rhombohedral CuTaF6 (R-3), holes by r2SCAN+SOC (remark: The undoped crystal's own electrons and holes change the coefficient by 10 μV/K or more up to 10¹⁹ per cm³ at 900 K, and the second set's often at heavier doping and lower temperature too. Those values hang on the gap, and on giving electrons and holes the same relaxation time. r2SCAN usually makes a gap too narrow. HSE06 gives these bands a gap of 2.69 eV; The holes are so heavy that they may hop rather than move in bands, which the calculation assumes) → S (300 K, doping 1e+18 cm⁻³) 861 μV/K, S (300 K, doping 1e+19 cm⁻³) 662 μV/K, S (300 K, doping 1e+20 cm⁻³) 464 μV/K, S (300 K, doping 1e+21 cm⁻³) 265 μV/K
monoclinic Cu2ZnSiSeS3 (Cm), electrons by r2SCAN+SOC → S (300 K, doping 1e+18 cm⁻³) -301 μV/K, S (300 K, doping 1e+19 cm⁻³) -127 μV/K, S (300 K, doping 1e+20 cm⁻³) -43 μV/K
hexagonal LaInO3 (P63/mmc), holes by r2SCAN+SOC → S (300 K, doping 1e+18 cm⁻³) 819 μV/K, S (300 K, doping 1e+19 cm⁻³) 621 μV/K, S (300 K, doping 1e+20 cm⁻³) 423 μV/K, S (300 K, doping 1e+21 cm⁻³) 226 μV/K
cubic ordered Ga0.875Al0.125P (F-43m), holes by r2SCAN+SOC → S (300 K, doping 1e+18 cm⁻³) 523 μV/K, S (300 K, doping 1e+19 cm⁻³) 328 μV/K, S (300 K, doping 1e+20 cm⁻³) 159 μV/K, S (300 K, doping 1e+21 cm⁻³) 45 μV/K
LuAl3C3 (P63/mmc), electrons by HSE06+SOC → S (300 K, doping 1e+18 cm⁻³) -470 μV/K, S (300 K, doping 1e+19 cm⁻³) -275 μV/K, S (300 K, doping 1e+20 cm⁻³) -107 μV/K, S (300 K, doping 1e+21 cm⁻³) -31 μV/K
orthorhombic Cu2GeO3 (Imm2), holes by HSE06+SOC → S (300 K, doping 1e+18 cm⁻³) 652 μV/K, S (300 K, doping 1e+19 cm⁻³) 454 μV/K, S (300 K, doping 1e+20 cm⁻³) 262 μV/K, S (300 K, doping 1e+21 cm⁻³) 108 μV/K
tetragonal Ca3SnTe4 (P4/mmm), electrons by r2SCAN+SOC (remark: The undoped crystal's own electrons and holes change the coefficient by 10 μV/K or more up to 10¹⁸ per cm³ at 900 K, and the second set's often at heavier doping and lower temperature too. Those values hang on the gap, and on giving electrons and holes the same relaxation time. r2SCAN usually makes a gap too narrow. HSE06 gives these bands a gap of 0.86 eV) → S (300 K, doping 1e+18 cm⁻³) -388 μV/K, S (300 K, doping 1e+19 cm⁻³) -199 μV/K, S (300 K, doping 1e+20 cm⁻³) -76 μV/K, S (300 K, doping 1e+21 cm⁻³) -26 μV/K
monoclinic AgAuP3 (C2/m), electrons by r2SCAN+SOC (remark: The undoped crystal's own electrons and holes change the coefficient by 10 μV/K or more up to 10¹⁸ per cm³ at 300 K, up to 10¹⁹ at 600 K and up to 10¹⁹ at 900 K, and the second set's often at heavier doping and lower temperature too. Those values hang on the gap, and on giving electrons and holes the same relaxation time. r2SCAN usually makes a gap too narrow. HSE06 gives these bands a gap of 0.56 eV) → S (300 K, doping 1e+18 cm⁻³) -340 μV/K, S (300 K, doping 1e+19 cm⁻³) -172 μV/K, S (300 K, doping 1e+20 cm⁻³) -45 μV/K
trigonal Nb2C (P-3m1), electrons by HSE06+SOC → S (300 K, doping 1e+18 cm⁻³) -27 μV/K, S (300 K, doping 1e+19 cm⁻³) -27 μV/K, S (300 K, doping 1e+20 cm⁻³) -26 μV/K, S (300 K, doping 1e+21 cm⁻³) -22 μV/K
Sr4Bi2O (I4mm), electrons by HSE06+SOC → S (300 K, doping 1e+18 cm⁻³) -328 μV/K, S (300 K, doping 1e+19 cm⁻³) -150 μV/K, S (300 K, doping 1e+20 cm⁻³) -51 μV/K
cubic ordered In0.25Al0.75P (P-43m), holes by r2SCAN+SOC → S (300 K, doping 1e+18 cm⁻³) 597 μV/K, S (300 K, doping 1e+19 cm⁻³) 400 μV/K, S (300 K, doping 1e+20 cm⁻³) 214 μV/K, S (300 K, doping 1e+21 cm⁻³) 69 μV/K
Cu2ZnGeTe3S (Cm), holes by r2SCAN+SOC (remark: The undoped crystal's own electrons and holes change the coefficient by 10 μV/K or more up to 10¹⁹ per cm³ at 300 K, up to 10²⁰ at 600 K and up to 10²⁰ at 900 K, and the second set's often at heavier doping and lower temperature too. Those values, of which some even have their sign reversed, hang on the overlap, and on giving electrons and holes the same relaxation time. r2SCAN can close a real gap. HSE06 gives these bands a gap of 0.41 eV) → S (300 K, doping 1e+18 cm⁻³) 5 μV/K, S (300 K, doping 1e+19 cm⁻³) 35 μV/K, S (300 K, doping 1e+20 cm⁻³) 88 μV/K, S (300 K, doping 1e+21 cm⁻³) 51 μV/K
tetragonal BaCuSF (P4/nmm), holes by r2SCAN+SOC → S (300 K, doping 1e+18 cm⁻³) 646 μV/K, S (300 K, doping 1e+19 cm⁻³) 448 μV/K, S (300 K, doping 1e+20 cm⁻³) 252 μV/K, S (300 K, doping 1e+21 cm⁻³) 71 μV/K
RbAuTe (Pmma), electrons by HSE06+SOC → S (300 K, doping 1e+18 cm⁻³) -402 μV/K, S (300 K, doping 1e+19 cm⁻³) -210 μV/K, S (300 K, doping 1e+20 cm⁻³) -63 μV/K
monoclinic SiS2 (P21/c), holes by HSE06+SOC → S (300 K, doping 1e+18 cm⁻³) 692 μV/K, S (300 K, doping 1e+19 cm⁻³) 494 μV/K, S (300 K, doping 1e+20 cm⁻³) 301 μV/K, S (300 K, doping 1e+21 cm⁻³) 128 μV/K
orthorhombic BaYAgS3 (Cmcm), electrons by r2SCAN+SOC → S (300 K, doping 1e+18 cm⁻³) -462 μV/K, S (300 K, doping 1e+19 cm⁻³) -268 μV/K, S (300 K, doping 1e+20 cm⁻³) -103 μV/K, S (300 K, doping 1e+21 cm⁻³) -27 μV/K
CdIn2SiAs4 (I-42m), holes by HSE06+SOC → S (300 K, doping 1e+18 cm⁻³) 449 μV/K, S (300 K, doping 1e+19 cm⁻³) 264 μV/K, S (300 K, doping 1e+20 cm⁻³) 121 μV/K, S (300 K, doping 1e+21 cm⁻³) 44 μV/K
hexagonal CaPdTe (P63/mmc), holes by HSE06+SOC → S (300 K, doping 1e+18 cm⁻³) 231 μV/K, S (300 K, doping 1e+19 cm⁻³) 93 μV/K, S (300 K, doping 1e+20 cm⁻³) 49 μV/K
rhombohedral Li2ZrTeO6 (R3), electrons by HSE06+SOC → S (300 K, doping 1e+18 cm⁻³) -554 μV/K, S (300 K, doping 1e+19 cm⁻³) -357 μV/K, S (300 K, doping 1e+20 cm⁻³) -171 μV/K, S (300 K, doping 1e+21 cm⁻³) -50 μV/K
Ba2AlH7 (C2/c), holes by r2SCAN+SOC → S (300 K, doping 1e+18 cm⁻³) 647 μV/K, S (300 K, doping 1e+19 cm⁻³) 450 μV/K, S (300 K, doping 1e+20 cm⁻³) 260 μV/K, S (300 K, doping 1e+21 cm⁻³) 102 μV/K
triclinic CdCON2H4Cl2 (P-1), electrons by HSE06+SOC → S (300 K, doping 1e+18 cm⁻³) -425 μV/K, S (300 K, doping 1e+19 cm⁻³) -233 μV/K, S (300 K, doping 1e+20 cm⁻³) -81 μV/K, S (300 K, doping 1e+21 cm⁻³) -14 μV/K
tetragonal PtSe (P42/mmc), electrons by HSE06+SOC → S (300 K, doping 1e+18 cm⁻³) -464 μV/K, S (300 K, doping 1e+19 cm⁻³) -270 μV/K, S (300 K, doping 1e+20 cm⁻³) -104 μV/K, S (300 K, doping 1e+21 cm⁻³) -41 μV/K
monoclinic TeSeO (P21/m), electrons by HSE06+SOC → S (300 K, doping 1e+18 cm⁻³) -435 μV/K, S (300 K, doping 1e+19 cm⁻³) -243 μV/K, S (300 K, doping 1e+20 cm⁻³) -97 μV/K, S (300 K, doping 1e+21 cm⁻³) -40 μV/K
orthorhombic BaCu2SnSe4 (Ama2), electrons by HSE06+SOC → S (300 K, doping 1e+18 cm⁻³) -316 μV/K, S (300 K, doping 1e+19 cm⁻³) -152 μV/K, S (300 K, doping 1e+20 cm⁻³) -98 μV/K, S (300 K, doping 1e+21 cm⁻³) -29 μV/K